Simulation summary

## double perovskite Sr2AlNbO6, ε_biax = +3% in the (001) plane, all other strains zero
PET-OMat-S (machine-learned potential) results
energy difference ΔE with respect to the unstrained lattice: 23.95 meV per atom
average in-plane stress (tensile positive): 9.626 GPa

## Fe5Co2Ni (R3m, No. 160), under biaxial strain of +1.2% in the (0001) plane
PET-OMat-S (machine-learned potential) results
energy difference ΔE with respect to the unstrained lattice: 3.780 meV per atom
average in-plane stress (tensile positive): 4.353 GPa

## In2GaTeSe2 (Cm, No. 8), uniaxially strained by -1% along [100]
rev-vdW-DF2 results
energy difference ΔE with respect to the unstrained lattice: 0.530 meV per atom
uniaxial stress (tension positive): -0.534 GPa

## tetragonal perovskite SrSnO3, ε_biax = +3% in the (001) plane, all other strains zero
r²SCAN results
energy difference ΔE with respect to the unstrained lattice: 23.96 meV per atom
average in-plane stress (tensile positive): 9.317 GPa

## Ti3MoRu3Co (P4mm, No. 99), under biaxial strain of +3% in the (100) plane
HSE results
remark: doubtful
energy difference ΔE with respect to the unstrained lattice: 34.34 meV per atom
average in-plane stress (tensile positive): 12.50 GPa

## ordered KSn2Se0.5S3.5 (P1, No. 1), under biaxial strain of +3% in the (010) plane
r²SCAN results
energy difference ΔE with respect to the unstrained lattice: 5.851 meV per atom
average in-plane stress (tensile positive): 1.022 GPa

## LuCuO2 (R-3m, No. 166), uniaxially strained by -1.6% along [1-100]
GGA-PBEsol results
energy difference ΔE with respect to the unstrained lattice: 2.043 meV per atom
uniaxial stress (tension positive): -2.483 GPa

## Lu2Sc6SbAs7 (Imm2), -1% uniaxial strain along [010]
GGA-PBEsol results
energy difference ΔE with respect to the unstrained lattice: 1.259 meV per atom
uniaxial stress (tension positive): -2.008 GPa